First-principles data

formula, case, functional, remark, result
"grain-boundary Mo in fcc Ir, S11 (113)[1-10] symmetric tilt boundary", "on an Ir site at a distance of 1.3 Å from the grain boundary plane, 1 solute atom per 0.86 nm² of boundary", r²SCAN, this method missed its lab check, "ΔE_seg (bulk Ir substitutional reference, negative = exothermic segregation) 0.06 eV"
Si segregant at the N-terminated Ir(111)/TiN(111) coincidence interface, "most stable interstitial site, solute density one per 1.02 nm², cells matched 16:13 at the surfaces, in-plane twist 13.9°, TiN strains 0.8% and 0.8%", r²SCAN, "not checked against measurements; an idealized interface, with no sites tried inside the TiN", "ΔE_seg (bulk Ir substitutional reference, negative = exothermic segregation) -1.12 eV"
Cu at the Ir(111)/α-quartz SiO2(0001) coincidence interface with O-terminated SiO2, "1 solute per 0.83 nm², 13:4 surface unit cell match, twist angle 13.9°, SiO2 strain -0.4% and -0.4%", RPBE, "not checked against measurements; an idealized interface, with no sites tried inside the SiO2; the partner has distorted", solute segregation energy to the lowest-energy site from a substitutional site in bulk Ir (negative if bound) -0.96 eV
S at the Ir(111)/3C-SiC(111) coincidence interface with Si-terminated SiC, "1 solute per 0.77 nm², 4:3 surface unit cell match, twist angle 30°, SiC strain 1.9% and 1.9%", RPBE, "not checked against measurements; an idealized interface, with no sites tried inside the SiC", solute segregation energy to the lowest-energy site from a substitutional site in bulk Ir (negative if bound) -1.08 eV